Computed values

r²SCAN+rVV10 predicts that P-6m2 WC(11-20) on R-3m As(0001) has a separation work of 2.05 J/m2, a shortest distance across the interface of 1.92 Å and a Φ(film) − Φ(substrate) of 0.31 eV.
r²SCAN+rVV10 gives F-43m GaAs(110) on Fm-3m K2O(111) a separation work of 0.29 J/m2, a shortest distance across the interface of 3.34 Å and an interface dipole of 1.90 eV.